We ran HSE06 on r²SCAN geometries on an In atom (bonded to 5 O; 2.97 Å from the defect) at an O vacancy holding one H (charge -1; as H on metal; the missing O was bonded to 3 In and 1 Ga; nearest metals Ga at 2.0 Å, In at 2.2 Å, In at 2.3 Å, In at 2.7 Å and In at 3.0 Å) in a-InGaZnO₄ (low density, 5.53 g/cc) (remark: such values missed their lab check, which had only other elements; a learned potential made the glass; metals trap two of the electrons, and in HSE06 such forms are almost never as stable as charge +1) and found that its ¹¹⁵In NQCC (C_Q) is 171 MHz.